Simulation summary

## inverse spinel Mg2TiO4 (Imma), -1.5% (001) biaxial strain
B3LYP results
calculated smallest direct gap: 4.508 eV

## HP1-SiS2
PBEsol+D3(BJ) results
calculated band gap: 3.12 eV

## Sn2PtS6, 2D form
rSCAN results
calculated smallest direct gap: 2.200 eV

## β-BaCu2S2, +3.6% [001]/[100] shear strain
MACE-MPA-0 (machine-learned potential) results
energy relative to the unstrained cell: 1.565 meV/atom
shear stress: 0.704 GPa

## HfSeS (P-3m1)
rev-vdW-DF2 results
calculated smallest direct gap: 0.966 eV

## Ti7Te (Fm-3m), at 12 GPa
BEEF-vdW results
volume: 16.0 Å³/atom

## H2HgF4 (C2/m)
r²SCAN+D3(BJ) results
remark: without LO-TO splitting
highest zone-center phonon: 2332 cm-1

## Ba2InGaO5 (Cm), -0.5% (001) biaxial strain
DFT-PBEsol results
volume: 15.8 Å³/atom